Computed values

Within rev-vdW-DF2, the reaction Rh(MeCp)(chd)* → Rh(cyclo[CH2CHCHCHCHCH])(MeCp)* + H* on Rh(211) precovered with 1.7 (MeCp) per nm² (1.78 nm² cell, chd: 1,3-cyclohexadiene) (remark: the layer has a lower arrangement that the search missed; the barrier may be too high, as the path starts above the reactants' lowest state; the saddle has no imaginary mode on a rigid slab; DFT didn't follow the whole path) is found to have a C-H bond length in the transition state (breaking bond) of 1.11 Å, a q$_{ads}$(TS), net Bader charge of -0.26 e and a ZPE correction to the forward barrier of -0.07 eV.